DFT-PBEsol predicts that the band of the Si-O stretch of OH bonded to Ru and Si (one mode per cell) at the reacting site after the step O-Ru(C5H5)(CO)2* + H2O → O-Ru(OH)(CO)2* + CpH (earlier: RuCpEt(CO)2 binds at O-H and loses Et as C2H6) on α-cristobalite SiO2(101) surface with 4.9 single silanol groups per nm² (computational cell 1.6 nm² in area) (remark: such values missed their lab check in r2SCAN+rVV10; the product may have lower forms) has a harmonic wavenumber of 816 cm-1.